We ran MACE-MPA-0 (machine-learned potential) on PtCu3 [C2/m] and found that its lowest optical phonon at the zone centre (negative if imaginary) is 94.26 cm⁻¹.